compound & space group & case & functional & remark & ¹⁷O principal hyperfine coupling constant (smallest in magnitude) [MHz] & ¹⁷O principal hyperfine coupling constant (middle by magnitude) [MHz] & principal component of A(¹⁷O) with the largest absolute value [MHz] & core correction A$_{1c}$ to the ¹⁷O Fermi-contact hyperfine coupling [MHz] \\
\hline
GaInO$_4$Zn & P2/m & $\mathrm{Zn_{Ga}}$-$\mathrm{H_{i}}$ associate, Ga and Zn ordered in rows, charge +1, spin 1/2, about C1 symmetry, nucleus: O with 1 Ga at 1.94 Å and 2 Zn at 2.05 to 2.06 Å, with the most spin & HSE & - & 62.2 & 62.7 & -280 & 98.7 \\
HfO$_4$Si & I4$_1$/amd & $\mathrm{N_{O}}$ center, charge 0, spin 1/2, about Cs symmetry, nucleus: O with 1 Si at 1.62 Å and 2 Hf at 2.11 to 2.28 Å, 2.85 Å from the atom with the most spin, mean of 2 alike & HSE & - & -0.70 & -0.79 & -5.84 & 1.12 \\
α-quartz SiO2 & P3221 & Au on Si's site, charge 0, spin 1/2, about C1 symmetry, nucleus: O with 1 Si at 1.61 Å and 1 Au at 1.92 Å, part of the defect, 2.64 Å from the atom with the most spin & HSE & - & 0.94 & -1.28 & -5.73 & 0.79 \\
ZB AsGa & - & $\mathrm{O_{As}}$-$\mathrm{V_{Ga}}$ associate, charge -1, spin 1/2, about Cs symmetry, nucleus: O with 3 Ga at 2.00 Å, part of the defect, 4.35 Å from the atom with the most spin & HSE & - & 0.20 & 0.35 & -0.47 & 0.22 \\
baddeleyite-type HfO$_2$ & - & $\mathrm{Si_{Hf}}$-$\mathrm{O_{i}}$ associate, charge +1, spin 1/2, about C1 symmetry, nucleus: O with 1 Si at 1.77 Å and 2 Hf at 2.08 to 2.18 Å, 2.28 Å from the atom with the most spin & HSE & - & -1.63 & -1.71 & -45.6 & 12.1 \\
ordered Hf$_{0.5}$Zr$_{0.5}$O$_2$ & Pc & $\mathrm{O_{i}}$-$\mathrm{O_{i}}$ associate, polar orthorhombic phase, Hf and Zr in alternate (001) planes, charge -1, spin 1/2, about C1 symmetry, nucleus: O with 1 O at 1.43 Å, 1 Hf at 2.09 Å and 2 Zr at 2.14 to 2.82 Å, part of the defect, 2.75 Å from the atom with the most spin & HSE & this charge is never the stable one & 0.28 & 0.93 & 1.16 & -0.08 \\
α-Al$_2$O$_3$ & - & $\mathrm{Cu_{Al}}$ center, charge 0, spin 1, about C3 symmetry, nucleus: O with 3 Al at 1.86 to 1.97 Å and 1 Cu at 2.00 Å, 2.0 Å from the atom with the most spin, mean of 3 alike & HSE & - & -11.4 & -11.5 & -51.9 & 10.5 \\
bixbyite In$_2$O$_3$ & Ia-3 & $\mathrm{Na_{In}}$ center, charge -1, spin 1/2, on the In site with 6 O at a mean 2.18 Å, about C1 symmetry, nucleus: O with 4 In at 2.17 to 2.24 Å, 2.68 Å from the atom with the most spin & HSE & this charge is never the stable one & 5.74 & 6.14 & -29.8 & 10.0 \\
wurtzite ZnO & P63mc & Li on Zn's site next to a vacancy of Zn, charge -2, spin 1/2, about C1 symmetry, nucleus: O with 4 Zn at 1.97 to 1.99 Å, 3.01 Å from the atom with the most spin & HSE & - & 0.09 & 0.15 & -11.3 & 3.02 \\
monoclinic ZrO2 & P21/c & C on O's site, charge +1, spin 1/2, on the O site with 3 Zr at a mean 2.09 Å, about C1 symmetry, nucleus: O with 3 Zr at 2.05 to 2.13 Å, 2.72 Å from the atom with the most spin & HSE & this charge is never the stable one & -6.35 & -6.49 & -25.5 & 5.10 \\
cubic O$_3$Y$_2$ & - & $\mathrm{H_{i}}$ center, charge 0, spin 1/2, about C3 symmetry, nucleus: O with 4 Y at 2.26 to 2.32 Å and 1 H at 2.44 Å, 2.44 Å from the atom with the most spin, mean of 3 alike & HSE & this charge is never the stable one & -6.90 & -7.02 & -43.4 & 10.2 \\
MgO & Fm-3m & C on O's site, charge 0, spin 1, about D3d symmetry, nucleus: O with 6 Mg at 2.10 Å, 5.95 Å from the atom with the most spin, mean of 6 alike & HSE & - & -0.07 & -0.10 & -0.56 & 0.09 \\
N$_2$OSi$_2$ & Cmc2$_1$ & $\mathrm{O_{N}}$-$\mathrm{V_{N}}$ associate, charge +1, spin 1/2, about C1 symmetry, nucleus: O with 2 Si at 1.61 to 1.64 Å, 1.61 Å from the atom with the most spin & HSE & this charge is never the stable one & -26.1 & -27.0 & -61.0 & 8.76 \\
4H-CSi & - & $\mathrm{O_{C}}$-$\mathrm{O_{C}}$ associate, 4H polytype, charge -1, spin 1/2, on the hexagonal site of C and the hexagonal site of C, about C1 symmetry, nucleus: O with 3 Si at 1.74 to 1.93 Å, part of the defect, 3.97 Å from the atom with the most spin & HSE & - & -13.5 & -13.6 & -15.0 & 0.04 \\
anatase TiO2 & I41/amd & Cu on Ti's site, charge -2, spin 1/2, about C2v symmetry, nucleus: O with 2 Ti at 1.83 to 1.84 Å and 1 Cu at 2.24 Å, 2.24 Å from the atom with the most spin & HSE & - & -1.34 & -1.55 & -9.60 & 1.67 \\
β-Ga$_2$O$_3$ & C2/m & $\mathrm{Fe_{Ga}}$-$\mathrm{H_{i}}$ associate, charge +1, spin 5/2, on the Ga site with 6 O at a mean 2.00 Å, about Cs symmetry, nucleus: O with 3 Ga at 1.86 to 2.08 Å and 1 Fe at 2.13 Å, 2.13 Å from the atom with the most spin, mean of 2 alike & HSE & - & -6.79 & -6.93 & -14.5 & 1.78 \\